SOGGA11 gives Ga_In (site 3 of 8) in In8Te2Se3S3 in Pm, No. 6 (1 in 16) a calculated width of the largest electronic gap close to EF of 1.104 eV and a calculated energy of the lowest unoccupied state relative to the highest occupied state of 1.104 eV.